DFT results

ordered SnSe1.5S0.5 (space group #31) by r²SCAN+rVV10 -> volume 25.6 Å³/atom
LiReF6 (space group #148) by r2SCAN meta-GGA -> volume 12.6 Å³/atom
Ba2HfMoO6 (space group I4/mmm) by r²SCAN+U -> volume 14.1 Å³/atom
Li6HO(PO4) (space group #216) by r2SCAN meta-GGA -> volume 10.4 Å³/atom
YScHf (space group #63) by r2SCAN meta-GGA -> volume 26.4 Å³/atom
Rb3ScS3 (space group #12) by r²SCAN+rVV10 -> volume 33.4 Å³/atom
CaAg2Ge (space group Cm) by r2SCAN meta-GGA -> volume 20.8 Å³/atom
C16H19NO2S (space group #2) by r²SCAN+rVV10 -> volume 8.9 Å³/atom
Sr5Ga2As6 (space group #55) by r²SCAN+rVV10 -> volume 26.9 Å³/atom
Pb4Bi2S7 (space group #166) by r²SCAN+rVV10 -> volume 26.1 Å³/atom
Mg3Pt12Sb (space group #123) by r2SCAN meta-GGA -> volume 15.5 Å³/atom
Ca8Pt3Au2 (space group #65) by r2SCAN meta-GGA -> volume 27.0 Å³/atom
TlV2O6 (space group #12) by r2SCAN meta-GGA -> volume 14.5 Å³/atom
PtAsSe (space group #198) by r2SCAN meta-GGA -> volume 19.3 Å³/atom
Y2Co7 (space group #166) by r2SCAN meta-GGA -> volume 14.4 Å³/atom
Ti5Fe4Ag (space group #123) by r2SCAN meta-GGA -> volume 14.0 Å³/atom